Calculated properties

Cr3NbS8 [R-3m] by r²SCAN => mean Bader basin volume (Cr) 9.3 Å³, mean Bader basin volume (Nb) 11.6 Å³, mean Bader basin volume (S) 23.4 Å³
BaPt3Al5 [Cmcm] by r²SCAN => mean Bader basin volume (Ba) 25.9 Å³, mean Bader basin volume (Pt) 36.0 Å³, mean Bader basin volume (Al) 7.9 Å³
LiCaMnF<sub>6</sub> [C2/c, No. 15] by r2SCAN+U => mean Bader basin volume (Li) 2.9 Å³, mean Bader basin volume (Ca) 12.0 Å³, mean Bader basin volume (Mn) 7.4 Å³, mean Bader basin volume (F) 14.8 Å³
R-Nb2O5 [C2/m] by r²SCAN => mean Bader basin volume (Nb) 9.5 Å³, mean Bader basin volume (O) 15.3 Å³
Pd13Ga2 [P-1] by r²SCAN => mean Bader basin volume (Pd) 15.3 Å³, mean Bader basin volume (Ga) 11.3 Å³
Mg<sub>2</sub>Ni<sub>6</sub>N [Fm-3m, No. 225] by r²SCAN => mean Bader basin volume (Mg) 5.0 Å³, mean Bader basin volume (Ni) 13.6 Å³, mean Bader basin volume (N) 7.8 Å³
FrLiWO<sub>4</sub> [I-4, No. 82] by r2SCAN+U => mean Bader basin volume (Fr) 41.6 Å³, mean Bader basin volume (Li) 2.9 Å³, mean Bader basin volume (W) 12.1 Å³, mean Bader basin volume (O) 19.8 Å³
PdSb<sub>4</sub> [P2<sub>1</sub>/c, No. 14] by r2SCAN+rVV10 => mean Bader basin volume (Pd) 20.4 Å³, mean Bader basin volume (Sb) 27.8 Å³
ThSbSe [P4/nmm, No. 129] by r2SCAN+rVV10 => mean Bader basin volume (Th) 22.7 Å³, mean Bader basin volume (Sb) 27.6 Å³, mean Bader basin volume (Se) 29.4 Å³
Y<sub>6</sub>Ge<sub>2</sub>SiSe<sub>3</sub> [C2/m, No. 12] by r2SCAN+rVV10 => mean Bader basin volume (Y) 16.0 Å³, mean Bader basin volume (Ge) 34.0 Å³, mean Bader basin volume (Si) 33.9 Å³, mean Bader basin volume (Se) 32.9 Å³
K<sub>2</sub>VO(P<sub>2</sub>O<sub>7</sub>) [P4bm, No. 100] by r2SCAN+U => mean Bader basin volume (K) 19.4 Å³, mean Bader basin volume (V) 8.2 Å³, mean Bader basin volume (P) 3.0 Å³, mean Bader basin volume (O) 16.6 Å³
La<sub>6</sub>IrSb<sub>2</sub> [P-62m, No. 189] by r2SCAN+rVV10 => mean Bader basin volume (La) 27.5 Å³, mean Bader basin volume (Ir) 33.4 Å³, mean Bader basin volume (Sb) 40.2 Å³
Na<sub>3</sub>Al(SO<sub>4</sub>)<sub>3</sub> [R-3, No. 148] by r²SCAN => mean Bader basin volume (Na) 9.0 Å³, mean Bader basin volume (Al) 3.2 Å³, mean Bader basin volume (S) 3.4 Å³, mean Bader basin volume (O) 15.6 Å³
Cs<sub>2</sub>Pb<sub>3</sub>S<sub>4</sub> [C2/c, No. 15] by r2SCAN+rVV10 => mean Bader basin volume (Cs) 39.3 Å³, mean Bader basin volume (Pb) 27.6 Å³, mean Bader basin volume (S) 34.2 Å³
RhTe<sub>5</sub> [Cmmm, No. 65] by r2SCAN+rVV10 => mean Bader basin volume (Rh) 19.1 Å³, mean Bader basin volume (Te) 31.0 Å³
Ba<sub>2</sub>AuIn<sub>4</sub>Ga<sub>3</sub> [P-4m2, No. 115] by r²SCAN => mean Bader basin volume (Ba) 28.1 Å³, mean Bader basin volume (Au) 28.7 Å³, mean Bader basin volume (In) 26.2 Å³, mean Bader basin volume (Ga) 24.4 Å³